DFT results

| Crystal | Space group | Case | Theory | Result |
|---|---|---|---|---|
| Nb2CoAlS2 | Pm, no. 6 | uniaxial strain ε = -1% along [100] | PBE | longest Nb–neighbour distance in the first coordination sphere 2.785 Å; mean lateral strain ε_lat 0.241 % |
| ordered CdS0.75Se0.25 | R3m, no. 160 | (0001) in-plane biaxial strain of -1% | PBE+D3(BJ) | calculated smallest direct gap 0.604 eV |